Simulation summary

BaNiIn₆ [P4/mmm, #123]
functional: r2SCAN meta-GGA
states at the Fermi level: 0.32 per eV per atom

IrSnAs [P21/c]
functional: r2SCAN meta-GGA
states at the Fermi level: 0.38 per eV per atom

Ba₂LaRhO₆ [C2/m, #12]
functional: r2SCAN meta-GGA
states at the Fermi level: 0.39 per eV per atom

Ta₂NbP [Cmcm, #63]
functional: r2SCAN meta-GGA
states at the Fermi level: 0.41 per eV per atom

Pd₃Sb [I4/mmm, #139]
functional: r2SCAN meta-GGA
states at the Fermi level: 0.26 per eV per atom

YMn₆Ga₆ [Imm2, #44]
functional: r2SCAN meta-GGA
states at the Fermi level: 0.49 per eV per atom

Y₁₀Mg₃Ru [P6₃/mmc, #194]
functional: r2SCAN meta-GGA
states at the Fermi level: 0.91 per eV per atom

Ti₈Pt₃Ag [P4/mmm, #123]
functional: r2SCAN meta-GGA
states at the Fermi level: 0.53 per eV per atom